DFT results

Calculations on the reaction HfH(cyclo[CCHCHCHCH])CpCl* → HfHCpCl* + cyclo[CCHCHCHCH]* on Hf/N-terminated HfN(100) with rev-vdW-DF2 (remark: this method missed its lab check) yield an Ea from the adsorbed reactant of 1.61 eV. With ωB97X-D3(BJ), we obtain for the transition state of the gas-phase silylation MoH2Cp2 + Si2Cl6 → MoH(SiCl3)Cp2 + SiHCl3 (on the S = 0 spin surface) a Si-H distance (forming bond) of 2.14 Å and a Mayer bond order of the incipient Si···H bond of 0.28.